{"formula": "Cu2(OH)3Cl", "sg": "C2/m", "xc": "r2SCAN meta-GGA", "electron density of states mass [m_e]": 1.9, "effective density of conduction states at 300 K [per cm³]": 6.8e+19, "distance to the next conduction band of its spin [eV]": 0.55, "distance to the conduction bottom of the other spin [eV]": 0.11, "hole mass [m_e]": 3.2, "hole density of states mass [m_e]": 2.0}